Calculated properties

When Pd<sub>2</sub>TeSe<sub>6</sub> in P-31m is calculated with optB88-vdW, the lowest Γ-point phonon frequency excluding acoustic modes (imaginary reported as negative) is 58.66 cm-1. We ran PET-OMat-S+D3(BJ) (machine-learned potential) on ZnBaNaSb in F-43m and found that its lowest Γ-point phonon frequency excluding acoustic modes (imaginary reported as negative) is 69.88 cm-1.